First-principles data

crystal, space group, system, theory, density of states within about 0.2 eV of the Fermi level [states/eV per atom]
CSi7, Cm, "(010) face, 7.3 Å thin film", DFT-PBEsol, 0.213